Calculated properties

With LDA, we obtain for ordered Cd0.5Hg0.5S (P3m1) (+2% [11-20] uniaxial strain, lateral dimensions fixed) (remark: doubtful: the gap is so narrow that the bands may be crossed or inverted) a theoretical bandgap energy of 0.14 eV.
With PBE+D3(BJ), we obtain for WMoSe2Te2 (P3m1) (at 1 GPa) a theoretical bandgap energy of 0.56 eV.
With GLLB-SC, we obtain for rutile SnO2 (P42/mnm) a theoretical bandgap energy of 2.59 eV. In experiments on it, the band gap is 3.6 eV (bulk).
Calculations on rocksalt NaF (Fm-3m) with HSE06 yield a theoretical bandgap energy of 8.66 eV. Measurements on it find a band gap of 11.6 eV (NaCl structure).
Calculations on PbSnO2 (Cmc2_1) with HSE06 yield a theoretical bandgap energy of 2.16 eV.
With GW (G0W0 from LDA), we obtain for ordered Sc0.5In0.5N (P4/mmm) (at a pressure of 3 GPa) a theoretical bandgap energy of 1.19 eV.
Calculations on Ca3ZnF8 (Cmmm) (biaxial ε∥ = -3.6%, (100) plane) with PBEsol yield a theoretical bandgap energy of 5.61 eV.
With PW91, we obtain for Mg3SnSi2N6 (P31m) (+2% biaxial strain in the (11-20) plane) a theoretical bandgap energy of 0.29 eV.